compound	space group	case	functional	remark	formation enthalpy [eV]
Cu₂GeSe₃	Cc	neutral vacant Cu site (Va_Cu) (site 1 of 2), 36-atom host supercell, chemical potentials taken from the elemental phases	r2SCAN+D3(BJ)	doubtful: it includes the strain energy of another functional's geometry	0.36
H₂InCrO₄	Pm	neutral Cr on the In site (Cr_In), 32-atom host supercell, chemical potentials taken from the elemental phases	DFT (PBE)	doubtful	-0.78
ZrHfSe₂Te₂	P2/m	neutral Hf on the Zr site (Hf_Zr), 24-atom host supercell, chemical potentials taken from the elemental phases	PET-OMat-S (machine-learned potential)	doubtful: it includes the strain energy of another functional's geometry	0.15
TiW2CN2	P-6m2	neutral C-on-N antisite, 24-atom cell, from the pure elements	DFT (PBE)	doubtful: it includes the strain energy of another functional's geometry	1.44
NbTaLi₂O₆	Amm2	neutral vacant Li site (Va_Li), 30-atom host supercell, chemical potentials taken from the elemental phases	DFT (r2SCAN)	doubtful: it includes the strain energy of another functional's geometry	5.42
Sn₂Zr₂S₇Se	Cm	neutral Sn on the S site (Sn_S) (site 2 of 5), 24-atom host supercell, chemical potentials taken from the elemental phases	optB86b-vdW	doubtful: it includes the strain energy of another functional's geometry	0.62
In₂SiS	R3m	neutral In on the Si site (In_Si), 28-atom host supercell, chemical potentials taken from the elemental phases	DFT (PBEsol)	doubtful: it includes the strain energy of another functional's geometry	0.81
SnSi₄C₃Ge₂	Cm	neutral Li interstitial (Liᵢ), 30-atom host supercell, chemical potentials taken from the elemental phases	PET-OMat-S (machine-learned potential)	-	0.70
ordered InP₀.₅Sb₀.₅	P3m1	neutral In on the Sb site (In_Sb) (site 2 of 2), 32-atom host supercell, chemical potentials taken from the elemental phases	DFT (r2SCAN)	doubtful	1.05
ordered W₀.₅Mo₀.₅Se₂	P3̄m1	neutral Se on the W site (Se_W), 36-atom host supercell, chemical potentials taken from the elemental phases	PBE+D3(BJ)	-	4.67
Ru₂SrBaO₆	Imm2	neutral vacant Ru site (Va_Ru), 30-atom host supercell, chemical potentials taken from the elemental phases	DFT (PBE)	doubtful	1.14
Mo₃WS₅Se₃	Pm	neutral vacant Se site (Va_Se) (next to 2 Mo and 1 W), 24-atom host supercell, chemical potentials taken from the elemental phases	PBE+D3(BJ)	-	2.90
CsAgF3	I4/mcm	neutral Ag vacancy, 30-atom cell, from the pure elements	DFT (PBEsol)	-	1.38
Ga₄Te₂SeS	P3m1	neutral S on the Se site (S_Se), 32-atom host supercell, chemical potentials taken from the elemental phases	PBE+D3(BJ)	doubtful	-0.18
HfTe2	-	neutral Hf vacancy in a sheet, 36-atom cell, Te-rich	DFT (PBEsol)	-	2.13
ordered ZnS₀.₅Se₀.₅	P3m1	neutral vacant S site (Va_S) (site 1 of 2), 32-atom host supercell, chemical potentials taken from the elemental phases	rev-vdW-DF2	doubtful: it includes the strain energy of another functional's geometry	3.76
NbSiC₂	P3m1	neutral vacant Nb site (Va_Nb) (site 1 of 2), 32-atom host supercell, chemical potentials taken from the elemental phases	PET-OMAD-S (machine-learned potential)	-	3.81
Nb₄C₃	R3̄m	neutral vacant C site (Va_C) (site 2 of 2), Nb-rich environment, 28 atoms per supercell	DFT (PBE)	doubtful: it includes the strain energy of another functional's geometry	-0.46
TaTeF₂	P4/mmm	neutral vacant F site (Va_F), 32-atom host supercell, chemical potentials taken from the elemental phases	DFT (PBEsol)	-	4.51
VMoS₂Se₂	P6̄m2	neutral vacant vanadium site (Va_V), 24-atom host supercell, chemical potentials taken from the elemental phases	MACE-MPA-0 (machine-learned potential)	doubtful: it includes the strain energy of another functional's geometry	4.63
Li₁₅Si₄	I4̄3d	neutral vacant Si site (Va_Si), Li-rich environment, 38 atoms per supercell	rSCAN	doubtful: it includes the strain energy of another functional's geometry	-0.17
CdZn5S6	P3m1	neutral S vacancy (site 2 of 6), 48-atom cell, from the pure elements	DFT (PBEsol)	-	3.71
YGaAl2N4	P3m1	neutral N vacancy (next to 1 Al), 32-atom cell, from the pure elements	revPBE	doubtful: it includes the strain energy of another functional's geometry	3.41
In₃AsSb₂	Imm2	neutral In self-interstitial (Inᵢ), biaxially strained by -0.75% in the (100) plane ({110} in cubic notation), cell of 30 atoms, elemental reference states	AM05	doubtful: it includes the strain energy of another functional's geometry	1.53
Ti₅CN₄	C2/m	neutral vacant Ti site (Va_Ti) (next to 6 N), 30-atom host supercell, chemical potentials taken from the elemental phases	rev-vdW-DF2	doubtful: it includes the strain energy of another functional's geometry	3.73
ordered Mg₀.₅Zn₀.₅O	R3m	neutral vacant O site (Va_O) (next to 3 Mg and 1 Zn), 28-atom host supercell, chemical potentials taken from the elemental phases	DFT (PBEsol)	-	5.32
Pb6SSe3Te2	Pm	neutral Se-on-Pb antisite (site 6 of 6), 24-atom cell, from the pure elements	DFT (PBE)	doubtful: it includes the strain energy of another functional's geometry	2.25
Ga2Al3P3As2	Imm2	neutral P interstitial, 30-atom cell, from the pure elements	DFT (PBEsol)	doubtful: it includes the strain energy of another functional's geometry	2.68
Mo₃NbS₈	Pmm2	neutral vacant S site (Va_S) (site 4 of 4), 24-atom host supercell, chemical potentials taken from the elemental phases	DFT (PBE)	doubtful: it includes the strain energy of another functional's geometry	2.85
KRbSn2O3	R-3m	neutral K vacancy, 28-atom cell, from the pure elements	DFT (PBE)	doubtful: it includes the strain energy of another functional's geometry	2.45
InGa₂P₂Bi	P3m1	neutral Ga self-interstitial (Gaᵢ), 24-atom host supercell, chemical potentials taken from the elemental phases	MACE-MPA-0 (machine-learned potential)	-	1.28
InN	-	neutral vacant In site (Va_In), N-rich environment, 36 atoms per supercell	DFT (PBEsol)	-	6.50